Task: estimate the r2SCAN+rVV10 result for the reaction O-W(NtBu)2(NMe2)* + O3 → O-W(NtBu)2(NMeCH2-OOOH)* (oxidant's insertion; following O-H* + W(NtBu)2(NMe2)2 → O-W(NtBu)2(NMe2)* + HNMe2; the grafted W is bonded to one O of the surface) on α-cristobalite SiO2(101) with single silanols (one OH per surface Si) at 4.9 per nm² (1.63 nm² supercell) (remark: not checked against measurements; a higher saddle may lie on the way; a lower path may exist; an electron probably moves on adsorption; one determinant describes ozone poorly; the surface has already gained unpaired spins).
Answer: forward reaction barrier from the adsorbed state 0.84 eV and energetic span of the reaction path (largest rise from any state to a later one) 0.84 eV

Task: estimate the HSE06-D3(BJ)//r2SCAN+rVV10 result for the etch step (*Ge)GeH2Cl + HF(g) → *GeH + GeH2ClF(g) (HF breaking the last Ge-Ge back bond) on Ge(111) surface with each topmost Ge atom bonded to one H atom (cell area 1.25 nm²) (remark: r2SCAN+rVV10 missed its lab check on barriers).
Answer: ΔE‡ relative to the adsorbed reactants 2.07 eV, relative TS energy (separated reactants = 0) 1.79 eV and energy barrier for the back reaction from the adsorbed product complex 1.71 eV

Q: What does HSE06-D3(BJ)//r2SCAN+rVV10 with a CCSD(T) cluster correction give for the etch step (*Si)2(*SiI)SiI + HF(g) → (*Si)2(*SiI)SiF + HI(g) (HF replacing I) on Si(100)-(2×1), with one I on each dimer atom (1.18 nm² cell) (remark: r2SCAN+rVV10 missed its lab check on barriers; includes the strain of a crowded layer)?
A: The ΔE‡ relative to the adsorbed reactants is 1.53 eV, the relative TS energy (separated reactants = 0) is 1.35 eV and the energy barrier for the back reaction from the adsorbed product complex is 1.86 eV.

Task: estimate the HSE06-D3(BJ)//r2SCAN+rVV10 result for the etch step (*N)SiF3 + H(g) → *N• + SiHF3(g) (H• breaking the last Si-N back bond, from the Si side; once the site has reacted with 2 HF) on amorphous Si3N4 with 4.3 F and 4.3 NH per nm² (at a site with one Si that starts bonded to F at 1.57, F at 1.58, F at 1.58 and N at 1.67 Å, whose 1.67 Å bond breaks, 1.16 nm² cell) (remark: this method missed its lab check on barriers; any barrier to the etchant's arrival is left out; its edge-sharing tetrahedra may be unusually reactive; no saddle was found; one patch of a glass that a learned potential made; one site of one small amorphous model; semilocal DFT tends to lower or remove radicals' barriers; the surface is metastable, as it has a lower form).
Answer: ΔE‡ relative to the adsorbed reactants 1.36 eV and overall Ea (max. rise from any state to a later one, incl. desorption) 1.36 eV